We ran DFT (PBEsol) on Ta5Nb (space group P2/m, No. 10) (+1.2% uniaxial strain along [001]) and found that its longest distance from Ta to its first shell of neighbours is 3.332 Å and its mean transverse strain is -0.415 %.
We ran DFT (PBEsol) on TaNbO5 (space group P2/m, No. 10) (-0.5% biaxial strain in the (010) plane) and found that its longest distance from Ta to its first shell of neighbours is 2.059 Å and its strain normal to the (010) plane is 0.174 %.
We ran DFT (PBE) on D0a TaNi3 (+0.5% uniaxial strain along [001]) and found that its longest distance from Ta to its first shell of neighbours is 2.651 Å and its mean transverse strain is -0.153 %.
When CaHfTa2O8 (space group P2, No. 3) (-1.6% uniaxial strain along [001]) is calculated with DFT (PBE), the longest distance from Ta to its first shell of neighbours is 2.066 Å and the mean transverse strain is 0.514 %.
We ran r2SCAN meta-GGA on lanthanum orthotantalate (LaTaO4) (space group P2/c, No. 13) (+1% uniaxial strain along [001]) and found that its longest distance from Ta to its first shell of neighbours is 2.224 Å and its mean transverse strain is -0.345 %.
We ran DFT (PBEsol) on TiTaGeSi3 (space group C2, No. 5) (at 6 GPa) and found that its longest distance from Ta to its first shell of neighbours is 2.793 Å and its change in volume is -3.321 %.
We ran DFT (PBEsol) on Ta8Nb2C5 (space group C2/m, No. 12) (+3% uniaxial strain along [100]) and found that its longest distance from Ta to its first shell of neighbours is 2.207 Å and its mean transverse strain is -0.711 %.
When TaWO4 (space group Cmmm, No. 65) (-1% biaxial strain in the (001) plane) is calculated with DFT (PBE), the longest distance from Ta to its first shell of neighbours is 2.068 Å and the strain normal to the (001) plane is 0.837 %.
When TaNbN2 (space group Pmm2, No. 25) is calculated with DFT (PBEsol), the longest distance from Ta to its first shell of neighbours is 2.212 Å.
When HfZr2Ta3N6 (space group Pmm2, No. 25) is calculated with DFT (PBE), the longest distance from Ta to its first shell of neighbours is 2.285 Å.
When Ta6O13 (space group C2/m, No. 12) (+1.6% biaxial strain in the (001) plane) is calculated with DFT (PBE), the longest distance from Ta to its first shell of neighbours is 2.183 Å and the strain normal to the (001) plane is -0.776 %.
We ran r2SCAN meta-GGA on TaNbAsP (space group Imm2, No. 44) (-3.6% biaxial strain in the (010) plane) and found that its longest distance from Ta to its first shell of neighbours is 2.580 Å and its strain normal to the (010) plane is 3.415 %.
When TiTaCo3Al3 (space group Pmm2, No. 25) (at 3 GPa) is calculated with DFT (PBEsol), the longest distance from Ta to its first shell of neighbours is 2.770 Å and the change in volume is -1.664 %.
When TaVO5 (space group C2/m, No. 12) (+2% biaxial strain in the (001) plane) is calculated with DFT (PBE), the longest distance from Ta to its first shell of neighbours is 2.161 Å and the strain normal to the (001) plane is -2.618 %.
We ran DFT (PBE) on Ta2NbC3 (space group C2/m) (+1.6% uniaxial strain along [001]) and found that its longest distance from Ta to its first shell of neighbours is 2.257 Å and its mean transverse strain is -0.374 %.
When LaScTa2O8 (space group Cm, No. 8) (+0.75% uniaxial strain along [001]) is calculated with DFT (PBEsol), the longest distance from Ta to its first shell of neighbours is 2.153 Å and the mean transverse strain is -0.150 %.